Simulation summary

Compound	Symmetry	System	Theory	Mean density of states in a window of roughly ±0.2 eV centred on EF [states/eV per atom]
LiAg2	P-3m1	(0001) surface, 20.4 Å film	GGA-PBE	0.287
PtPdGeSi	Pmn21	-	GGA-PBE	0.254